According to r2SCAN-D4/SMD//B3LYP-D4 with 12 explicit outer waters, the acid dissociation [Zn(C4H4O6)(H2O)5] ⇌ [Zn(C4H4O6)(OH)(H2O)4]⁻ + H⁺ in water (ligand, in any protonation state: L-tartrate) (remark: the same calculation in ωB97M-V/SMD missed its lab check; the method's mean absolute error on like measurements is 2.6 log units) has an acid dissociation constant (pKa) at 25 °C of 8.8.

At the r2SCAN-D4/SMD//B3LYP-D4 with 12 explicit outer waters level, the reaction [GeF3(OH)2]⁻ + H2O ⇌ [GeF3(OH)3]²⁻ + H⁺ in aqueous solution (remark: the same calculation in ωB97M-V/SMD missed its lab check; the method's mean absolute error on like measurements is 2.6 log units) shows an acid dissociation constant (pKa) at 25 °C of 4.1.

According to ωB97M-V/SMD//B3LYP-D4 with 12 explicit outer waters, the dissociation step [Sr(H2PO4)(H2O)7]⁺ = [Sr(HPO4)(H2O)7] + H⁺ (aqueous) (ligand, in any protonation state: phosphate) (remark: this method missed its lab check; the method's mean absolute error on like measurements is 1.6 log units) has an acid dissociation constant (pKa) at 25 °C of 6.2 and a standard Gibbs free energy of reaction at 25 °C of 35.6 kJ mol⁻¹.

At the ωB97M-V/SMD//B3LYP-D4 with 12 explicit outer waters level, the ionization of the monoanion [SbF(OH)5]⁻ to the dianion [SbOF(OH)4]²⁻ and H⁺ in aqueous media (remark: this method missed its lab check; the method's mean absolute error on like measurements is 1.6 log units) shows an acid dissociation constant (pKa) at 25 °C of 12.2 and a standard Gibbs free energy of reaction at 25 °C of 69.5 kJ mol⁻¹.